{"compound": "YAg2Sb", "space_group": "P63/mmc", "method": "PET-OMat-S (machine-learned potential)", "lowest optical phonon at the zone centre (negative if imaginary) [cm⁻¹]": 59.12}